Simulation summary

Calculations on a substitutional N impurity at the S site (N_S) in MoSTe [Pnma] (1/8 substitution) with r2SCAN+rVV10 yield a substitutional energy of 1.63 eV. Calculations on a substitutional Rh impurity at the Cd site (Rh_Cd) in tetragonal Cu2CdGeSe4 (1/5 substitution) with MACE-MPA-0+D3(BJ) (machine-learned potential) yield a substitutional energy of 1.36 eV. Calculations on a substitutional Zn impurity at the Al site (Zn_Al) in PtPdAl [Pnma] (1/8 substitution) with hybrid DFT (HSE06) yield a substitutional energy of 1.29 eV. Calculations on Al substituting for Pb in pyrite-type PbO2 [Pa-3] (1 in 16) with DFT (r2SCAN) yield a substitutional energy of -3.40 eV. Calculations on a substitutional Bi impurity at the Sn site (Bi_Sn) in AgCuZnSnSe4 [I-4] (1/4 substitution) with r2SCAN+D3(BJ)-ATM+SOC yield a substitutional energy of 1.16 eV. Calculations on a substitutional Al impurity at the Si site (Al_Si) (site 5 of 5) in W3Si5C8 [Cm] (1/10 substitution) with DFT-PBEsol yield a substitutional energy of 0.43 eV. With BEEF-vdW, we obtain for a substitutional Ga impurity at the Au site (Ga_Au) (next to 2 Au and 10 Cu) in Au3Cu13 [Amm2] (1/6 substitution) (remark: doubtful: it includes the strain energy of another functional's geometry) a substitutional energy of -0.38 eV. Calculations on a substitutional Bi impurity at the Sb site (Bi_Sb) in Sr2ScSbO6 [C2/m] (1/4 substitution) with DFT-PBEsol yield a substitutional energy of 2.77 eV. With DFT-PBEsol, we obtain for a substitutional Eu impurity at the Sr site (Eu_Sr) in SrCaAu2Sn2 [P-3m1] (1/6 substitution) a substitutional energy of -0.04 eV. Calculations on a substitutional S impurity at the I site (S_I) (site 1 of 2) in Ba4PbSeI2 [P2/m] (1/8 substitution) with mBEEF (remark: doubtful: it includes the strain energy of another functional's geometry) yield a substitutional energy of -0.43 eV. With MACE-MPA-0 (machine-learned potential), we obtain for a substitutional Pd impurity at the Mn site (Pd_Mn) in Mn2AlB2 MAB phase (1/10 substitution) a substitutional energy of 1.78 eV. Calculations on a substitutional S impurity at the O site (S_O) (next to 2 Ir and 1 Mg) in MgIrO4 [Pnc2] (1/16 substitution) with r2SCAN+rVV10 (remark: doubtful: it includes the strain energy of another functional's geometry) yield a substitutional energy of 1.74 eV.